Computed values

crystal & space group & case & theory & remark & result \\
\hline
molybdenum disilicide & #139 & structure type C11b, tensile axis [100], superposed hydrostatic tension held at 2 GPa, other stresses relaxed, hydrostatic state taken as zero stress and strain & r2SCAN & - & transverse strain (along [010], at 1% tensile strain) -0.2 %; transverse strain (along [010], at 2.5% tensile strain) -0.5 %; transverse strain (along [010], at 5% tensile strain) -1.1 %; transverse strain (along [010], at 7.5% tensile strain) -1.5 %; transverse strain (along [010], at 10% tensile strain) -2.0 %; transverse strain (along [010], at 12.5% tensile strain) -2.4 % \\
silicon & #227 & ordered Be-for-Si substitution (1 per 16 Si sites), cell formula Si15Be, SG F-43m, charge 0, tensile axis [111], other σ_ij = 0 & r2SCAN & - & transverse strain (perpendicular to the load and to [1-10], at 15% tensile strain) -2.6 %; transverse strain (perpendicular to the load and to [1-10], at 17.5% tensile strain) -2.8 %; transverse strain (perpendicular to the load and to [1-10], at 20% tensile strain) -2.9 %; transverse strain (perpendicular to the load and to [1-10], at 22.5% tensile strain) -3.1 %; transverse strain (perpendicular to the load and to [1-10], at 25% tensile strain) -3.2 % \\
C & Fd-3m & under a constant hydrostatic pressure of 4 GPa, in tension along [100], other stresses relaxed, stress and strain counted from the hydrostatic state & r2SCAN & past the first instability in r2SCAN & transverse strain (along [010], at 32.5% tensile strain) 1.6 %; transverse strain (along [010], at 35% tensile strain) 2.1 %; transverse strain (along [010], at 37.5% tensile strain) 2.5 %; transverse strain (along [010], at 40% tensile strain) 3.1 %; transverse strain (along [010], at 42.5% tensile strain) 3.4 % \\
aluminum nitride & #186 & ordered S-for-N substitution (1 per 8 N sites), WZ structure, P3m1 Al8N7S cell, charge state q = 0, tension ∥ [0001], other σ_ij = 0 & r2SCAN & run without spin, though a magnetic state lies lower at the highest stress & transverse strain (perpendicular to the load and to [2-1-10], at 1% tensile strain) -0.2 %; transverse strain (perpendicular to the load and to [2-1-10], at 2.5% tensile strain) -0.5 %; transverse strain (perpendicular to the load and to [2-1-10], at 5% tensile strain) -0.8 %; transverse strain (perpendicular to the load and to [2-1-10], at 7.5% tensile strain) -1.1 %; transverse strain (perpendicular to the load and to [2-1-10], at 10% tensile strain) -1.3 %; transverse strain (perpendicular to the load and to [2-1-10], at 11.8% tensile strain) -1.4 % \\
gallium(III) arsenide & #216 & tensile axis ∥ [221], all other σ_ij = 0 & r2SCAN & - & transverse strain (perpendicular to the load and to [1-10], at 15% tensile strain) -4.7 %; transverse strain (perpendicular to the load and to [1-10], at 17.5% tensile strain) -5.3 %; transverse strain (perpendicular to the load and to [1-10], at 20% tensile strain) -5.7 % \\
indium(III) phosphide & #216 & tensile axis ∥ [111], all other σ_ij = 0 & r2SCAN & - & transverse strain (along [1-10], at 15% tensile strain) -2.0 %; transverse strain (along [1-10], at 16.4% tensile strain) -2.0 %; transverse strain (along [1-10], at 17.5% tensile strain) -2.0 %; transverse strain (along [1-10], at 18.8% tensile strain) -1.9 %; transverse strain (along [1-10], at 20% tensile strain) -1.8 % \\
gallium(III) nitride & #186 & ordered Al-for-Ga substitution (1 per 6 Ga sites), WZ structure, P31m Ga5AlN6 cell, charge state q = 0, tension ∥ [0001], other σ_ij = 0 & r2SCAN & - & transverse strain (perpendicular to the load and to [2-1-10], at 1% tensile strain) -0.2 %; transverse strain (perpendicular to the load and to [2-1-10], at 2.5% tensile strain) -0.4 %; transverse strain (perpendicular to the load and to [2-1-10], at 5% tensile strain) -0.8 %; transverse strain (perpendicular to the load and to [2-1-10], at 7.5% tensile strain) -1.1 %; transverse strain (perpendicular to the load and to [2-1-10], at 10% tensile strain) -1.2 %; transverse strain (perpendicular to the load and to [2-1-10], at 12.5% tensile strain) -1.3 % \\
TiN & Fm-3m & in compression along [111], other stresses relaxed & r2SCAN & - & transverse strain (perpendicular to the load and to [1-10], at 12% compressive strain) 3.6 %; transverse strain (perpendicular to the load and to [1-10], at 14% compressive strain) 4.4 %; transverse strain (perpendicular to the load and to [1-10], at 16% compressive strain) 5.3 %; transverse strain (perpendicular to the load and to [1-10], at 18% compressive strain) 6.3 %; transverse strain (perpendicular to the load and to [1-10], at 19.3% compressive strain) 7.1 %; transverse strain (perpendicular to the load and to [1-10], at 20% compressive strain) 7.6 % \\
germanium & #227 & tensile axis ∥ [211], all other σ_ij = 0 & r2SCAN & - & transverse strain (along [01-1], at 15% tensile strain) -2.0 %; transverse strain (along [01-1], at 17.5% tensile strain) -2.3 %; transverse strain (along [01-1], at 20% tensile strain) -2.7 %; transverse strain (along [01-1], at 22.5% tensile strain) -3.2 % \\
WSi2 & I4/mmm & C11b structure, under a constant hydrostatic pressure of 4 GPa, in tension along [001], other stresses relaxed, stress and strain counted from the hydrostatic state & r2SCAN & past the first instability in r2SCAN & transverse strain (along [100], at 10% tensile strain) -1.7 %; transverse strain (along [100], at 12.5% tensile strain) -2.1 %; transverse strain (along [100], at 15% tensile strain) -2.5 %; transverse strain (along [100], at 17.5% tensile strain) -2.8 %; transverse strain (along [100], at 20% tensile strain) -3.1 %; transverse strain (along [100], at 22.5% tensile strain) -3.5 % \\